formula & symmetry & system & functional & remark & result \\
\hline
amorphous Al$_{2}$O$_{3}$ bearing 7.2 OH groups per square nanometer & - & C atom (bonded to H, 2 C and Co; one of 5 alike) of intact adsorbed CoCp(CO)2, surface concentration Γ = 0.90 nm⁻² & HSE06 ΔSCF on r²SCAN+rVV10 geometries & not checked against measurements; one small patch, and a learned potential made the glass; the surface is metastable, as it has a lower form & core-level C 1s binding-energy shift (relative to C bonded to H, 2 C and Co in gaseous CoCp(CO)2) -0.22 eV \\
hydroxyl-covered wurtzite ZnO(0001) (bridging OH coverage 5.6 nm⁻²) & - & reaction SiMe3(NMe2) → SiMe3* + NMe2* (SiMe3(NMe2) = (dimethylamino)trimethylsilane), supercell area of 1.08 nm² & optB88-vdW//r²SCAN+rVV10 & r2SCAN+rVV10 missed its lab check on barriers; the polar slab has an unscreened field; the saddle may be that of another motion & transition-state level, with the zero of energy at the separated reactants -0.34 eV \\
bare RuAl(110) & - & surface Ru atom (bonded to 6 Al and 4 Ru, and to Cl of the adsorbate; 0.2 Å above the adsorbate-free surface's top heavy atom; one of 4 alike) beside intact adsorbed HfCl4, coverage 1.00 per nm² & PBEsol ΔSCF on r²SCAN+rVV10 geometries & its lab check passed, but had no case like this; at best metastable, as a reacted form is lower & XPS chemical shift of Ru 3d5/2 from the substrate component 0.19 eV \\
amorphous MoO3 with 4.1 OH per nm² (a model of molybdenum's native oxide) & - & reaction O-H* + HfCl4 → O-HfCl3* + HCl at a full inhibitor layer of 3-hexyne (bound by hexyne + H* → C6H11*; 2.7 per nm²), 1.46 nm² cell & r²SCAN+rVV10 & not checked against measurements; from a constrained structure, not a true saddle; one patch of a glass that a learned potential made; the products lie above the transition state & transition-state level, with the zero of energy at the separated reactants -0.16 eV; ΔE$_{TS}$, inhibited minus uninhibited surface, each at its best site 0.52 eV \\
β-carborundum & - & Si vacancy (V$_{\mathrm{Si}}$), spin-3/2 defect in the -1 charge state, nearly tetrahedral (T$_{d}$) symmetry, 3C host & HSE06 & such values missed their lab check; not corrected for spin contamination; values under 150 MHz may be the supercell's & spin-spin dipolar zero-field splitting parameter D 0.00 MHz; magnitude of the zero-field splitting parameter E (spin-spin contribution only) 0.00 MHz \\
neutral Nb atom interacting with a neutral Cd atom in vacuum & - & lowest-energy state found, classical scattering from the repulsive branch, as a function of c.m. collision energy & scalar-relativistic Hartree-Fock & not checked against measurements & MTCS at 100 eV 5.15 Å²; MTCS at 300 eV 3.20 Å²; MTCS at 1000 eV 1.83 Å²; MTCS at 3000 eV 0.985 Å² \\
amorphous SiO$_{2}$ slab bearing 4.1 OH per square nanometer of surface & - & band of the antisymmetric deformation of CH3 bonded to N (mixed with the umbrella of CH3 bonded to N; 8 modes per cell) at the reacting site after the step O-H* + SiMe2(NMe2)2 → O-SiMe(NMe2)2* + CH4, simulation cell of 1.5 nm² & r²SCAN+rVV10 & not checked against measurements; one small patch, and a learned potential made the glass; the product may have lower forms & infrared intensity I$_{⊥}$ (per cell, field perpendicular to the surface plane) 20 km/mol \\
Si(100) 2×1 with each dimer OH-capped on one atom and H-capped on the other, the OH-capped atoms all on the same side of the row & - & etch step (*Si)2(*SiH)Si(OH) + HBr(g) → (*Si)2(*SiH)SiBr + H2O(g) (HBr replacing OH), cell area 1.18 nm² & r²SCAN+rVV10 & the saddle covers only a later part of the step & Si-Br separation at the saddle point (bond formed in the reaction) 2.72 Å; O-H separation at the saddle point (bond formed in the reaction) 0.98 Å; r(Br-H) at the TS, bond broken 2.22 Å; r(Si-O) at the TS, bond broken 2.00 Å; lower bound on the imaginary frequency of the first-order saddle point 87 cm^-1 \\
the reaction 2 Ta(CH3O)5(g) + 11 [Al(CH3)2Cl]2(g) → Ta2Al(s) + 10 Al(CH3O)(CH3)2(g) + 11 Al(CH3)Cl2(g) + 13 CH3(g) & - & - & ωB97M(2) with measured sublimation enthalpies and rev-vdW-DF2's formation energy of the solid & the same calculation in ωB97M-V missed its lab check & 298 K reaction enthalpy 37.51 eV \\
hydroxylated monoclinic ZrO$_{2}$($\bar{1}$11) facet bearing 4.5 bridging OH groups per square nanometer & - & tetrakis(dimethylamido)zirconium adsorbed on a full inhibitor layer of (dimethylamino)trimethylsilane (bound by SiMe3(NMe2) + H* → SiC3H9* + C2H7N; 3.0 per nm²), less one molecule per cell,, supercell area of 1.33 nm² & transition-state theory on ωB97M-V//r²SCAN+rVV10 & not checked against measurements; with estimated vibrations & Arrhenius E$_{des}$ for intact molecular desorption at 250 °C 1.39 eV; log10 of the molecular desorption rate constant in s⁻¹ at 150 °C 6.6; log10 of the molecular desorption rate constant in s⁻¹ at 250 °C 9.8; log10 of the molecular desorption rate constant in s⁻¹ at 350 °C 12.0 \\
replacement of H$_{2}$O in [AuI(H$_{2}$O)] by I⁻ to form [AuI$_{2}$]⁻ in aqueous solution & - & - & ωB97M-V/SMD//B3LYP-D4 with no outer waters & this method missed its lab check; the method's mean absolute error on like measurements is 8.1 log units & log10 of the stability constant at 25 °C 14.1; standard-state reaction Gibbs free energy (25 °C) -80.5 kJ/mol \\
gas-phase reaction VOCl3 → VOCl2 + Cl & - & - & ωB97M-V//PBE0-D3(BJ) & - & BDE at 298 K 294.8 kJ/mol; reaction Gibbs free energy at 298 K and 1 bar 250 kJ/mol; reaction Gibbs free energy at 500 K and 1 bar 220 kJ/mol; reaction Gibbs free energy at 700 K and 1 bar 191 kJ/mol \\
clean Si(001)-2×1 terminated by a monolayer of Ge & - & reaction As (adatom) + Ge (top layer) → As (top layer) + Ge (adatom) (an adatom's exchange into the top layer), surface supercell of 2.36 nm² & rev-vdW-DF2//r²SCAN+rVV10 & not checked against measurements & activation energy E$_{a}$ 0.57 eV; E$_{a}$,rev 0.89 eV \\
amorphous In-Ga-Zn oxide (In:Ga:Zn = 10:1:1) & - & O atom (bonded to 4 In; 3.11 Å from the defect) at an O vacancy holding two H (charge 0; as two H on metals; the missing O was bonded to 4 In; nearest metals In at 2.1 Å, In at 2.2 Å, In at 2.3 Å, In at 2.3 Å and In at 3.4 Å) & LAK on r²SCAN geometries & such values missed their lab check; a learned potential made the glass & C_Q (e²qQ/h) of ¹⁷O 1.79 MHz \\
Ge-Si bond breaking by HF$_{2}$⁻(aq) in SiGe modeled as a Ge(OH)$_{3}$-SiH$_{3}$ cluster & - & 3 additional explicit H₂O, etchant at 1 mol L⁻¹, associative reaction path & ωB97M-V/C-PCM//B3LYP-D4 & this method missed its lab check & complexation free energy at 25 °C (reactant complex minus separated reactants) 8.2 kJ/mol; Gibbs free energy of the first transition state (Ge-F bond formation) relative to the separated reactants at 25 °C 37.4 kJ/mol; G$_{rel}$ of the 1st intermediate (adduct, T = 25 °C, referenced to separated reactants) 15.9 kJ/mol; Gibbs free energy change ΔG on going from the separated reactants to the second TS (Ge–Si scission) at 25 °C 141.7 kJ/mol; Gibbs free energy of the second intermediate (bond cleaved, new group on the central atom) relative to the separated reactants at 25 °C 136.4 kJ/mol; relative free energy of TS3 (2 H transfers, 25 °C, isolated reactants = 0) 156.8 kJ/mol \\
PO adsorbed on Al-terminated γ-TiAl(110) & - & - & r²SCAN+rVV10//rev-vdW-DF2 & the same calculation in rev-vdW-DF2 missed its lab check; the slab's lower magnetic state isn't used & reaction energy to form it from the gases H$_{2}$O, PH$_{3}$ and H$_{2}$ -1.47 eV \\
CaPdSn2 & Cmcm & r2SCAN structure, axes a < c < b & PBEsol + Boltzmann transport with a constant mean free path & the same calculation in r2SCAN missed its lab check; a component's sign depends on the scattering that is assumed & 295 K ordinary Hall coeff. (low field, B along a, − for electrons, + for holes) -1.26 ×10⁻¹⁰ m³/C; weak-field ordinary Hall coefficient at 295 K with the magnetic field along the b axis 4.05 ×10⁻¹⁰ m³/C; 295 K low-field ordinary Hall coefficient (B along c, electrons negative, holes positive) 2.30 ×10⁻¹⁰ m³/C; orientation-averaged normal Hall coefficient at 295 K (low field, negative for n-type conduction) 1.70 ×10⁻¹⁰ m³/C \\
the aqueous cleavage of the Si-O bond of Si(OH)2-O in the ring Si(OH)2O(SiH2O)2 (a cluster model of strained SiO2) by HF with H3O⁺ & - & 3 further explicit waters, etchant at 1 mol/L, its parts already together, associative path & PBE0-D3(BJ)/SMD//B3LYP-D4 & this method missed its lab check; the change with temperature is unreliable & per-bond log10 TST rate (rate in s⁻¹) for 1 M preassociated etchant at T = 80 °C 1.5 \\
the reaction Me-amd* + O* → CH3NC(CH3)NCH2* + OH* on Ir(111) & - & Me-amd: N,N'-dimethylacetamidinate & rev-vdW-DF2 & not checked against measurements & ΔE of reaction with adsorbates at infinite separation -0.09 eV \\
H at the position of one O atom in amorphous Al$_{2}$O$_{3}$ between Mo(110) electrodes & - & mixed Al/Mo site (1 Al, 3 Mo), 0.9 Å from the electrode's outermost plane at interface 1, 8.9×10¹³ cm⁻² & r2SCAN & one site in one model; the defect moves or rebonds away from this site; includes a wider rearrangement of the stack; another form of the defect shifts it differently; only its sign was checked against measurements & electron barrier shift (positive for an increase in effective work function) -0.12 eV \\
bare TiN(100) & - & reaction AlHMe2 → C2H6Al* + H* (by C-H scission, on the surface's metal atoms; AlHMe2 = hydridodimethylaluminium), 1.16 nm² cell, gas at 10 Pa & transition-state theory on r²SCAN+rVV10 & this method missed its lab check on sticking probabilities; assumes that the H is carried off & log10(r$_{net}$ / s⁻¹) per site at 150 °C, competing reactions neglected -7.8; log10(r$_{net}$ / s⁻¹) per site at 250 °C, competing reactions neglected -4.0; log10(r$_{net}$ / s⁻¹) per site at 350 °C, competing reactions neglected -1.3; log10(r$_{net}$ / s⁻¹) per site at 450 °C, competing reactions neglected 0.6 \\
charge-compensated Gd-doped tetragonal ZrO$_{2}$ (P42/nmc) with Gd on 6.25% of cation sites and vacancies on 1.56% of O sites & - & epitaxial constraint: polar phase (111), biaxial strain -1%, orientation of lowest energy for this phase, 1 SQS, Zr$_{30}$Gd$_{2}$O$_{63}$ & LDA & the same calculation in r2SCAN+rVV10 missed its lab check & energy relative to the polar orthorhombic Pca2_1 film -24.6 meV per formula unit \\
clean tungsten (110) surface & - & H2O adsorbed on a full inhibitor layer of methanesulfonic acid (bound by MeSO3H → CH3SO3* + ½ H2; 6.1 per nm²), A = 1.48 nm², P = 10 Pa & transition-state theory on r²SCAN+rVV10 & this method missed its lab check on layers' densities and losses; includes a rearrangement of the surface & log10 of the fractional coverage of physisorbed or chemisorbed intact molecules in equilibrium with the gas at 250 °C, not counting reactions -0.2 \\
gas-phase reaction VO(NEtMe)3 → VO(NEtMe)2 + NEtMe & - & - & r²SCAN-D4//PBE0-D3(BJ) & not checked against measurements & BDE at 298 K 285.0 kJ/mol \\
m-hafnium dioxide & - & Li substitutional on Hf (Li$_{\mathrm{Hf}}$), total magnetic moment 3 μB for q = +2 and 2 μB for q = +1 & HISS & the same atoms are lower as another defect; the spin is unsure & mass-weighted lattice relaxation ΔQ between the +2 and +1 charge states 3.55 amu^½ Å; largest single-atom relaxation between charge states +2 and +1 0.16 Å \\
conversion of one MoO$_{2}$Br$_{2}$(g) with 3 CH$_{3}$CH$_{2}$OH(g) to Mo(s), releasing 3 CH$_{3}$CHO(g), 2 HBr(g) and 2 H$_{2}$O(g) & - & - & ωB97M(2) with measured sublimation enthalpies & the same calculation in ωB97M-V missed its lab check & 298 K reaction enthalpy 2.22 eV \\
reaction AuCl$_{3}$(g) → AuCl$_{2}$(g) + Cl(g) & - & - & PBE0-D3(BJ)//ωB97X-D3(BJ) & not checked against measurements & BDE(0 K) 1.26 eV \\
amorphous In-Ga oxide (In:Ga = 1:5) & - & In atom (bonded to 5 O; 3.03 Å from the defect) at an O vacancy (charge +2; the missing O was bonded to 3 Ga; nearest metals Ga at 2.0 Å, Ga at 2.1 Å, Ga at 2.5 Å, In at 3.0 Å and Ga at 3.3 Å) & HSE06 on r²SCAN geometries & such values missed their lab check, which had only other elements; a learned potential made the glass; the sign means little, as η is near 1 & ¹¹⁵In nuclear quadrupole coupling constant (C_Q) 199 MHz \\
Mo((CH3)3CN)2(N(CH3)2)(NH2) adsorbed on Mo/N-terminated β-Mo2N(001) & - & - & r²SCAN+rVV10//rev-vdW-DF2 & the same calculation in rev-vdW-DF2 missed its lab check & ΔE$_{f}$ [Mo(s), CH$_{4}$(g), NH$_{3}$(g), H$_{2}$(g) reference] 3.02 eV \\
interstitial Pb in amorphous Al$_{2}$O$_{3}$ & - & total charge +3, E$_{F}$ halfway between the band edges, sample mean over cells with the metal at each cell's lowest-energy site & DD-PBE0 on r²SCAN geometries & not checked against measurements; a learned potential made the glass; charge or spin leaves the guest in some cells; the glass settled further in some cells & solution energy relative to an isolated Pb atom 0.81 eV \\
O vacancy at the 180° domain wall on (100) in polar orthorhombic (Pca2₁) Hf$_{0.5}$Zr$_{0.5}$O$_{2}$ & - & with the tetragonal pattern reversed and the polar layers in register, cations ordered in planes that alternate along c, charge 0, defect at (0.25, 0.25, 0.25) of the non-polar parent's cell, 4-fold O site, one defect per 51 Å² of wall & LDA on r²SCAN+rVV10 geometries & not checked against measurements & energy of attraction between the defect and the domain wall (negative if they repel) 0.105 eV; abs(ΔE) between the two domains 0.037 eV \\
cobalt monosilicide & P2$_{1}$3 & Co lattice sites left vacant at random, defect-to-lattice-site ratio 3.1:100, corresponding to 6% of the cobalt positions & PBEsol & - & DOS at E$_{F}$ 0.19 states/(eV atom) \\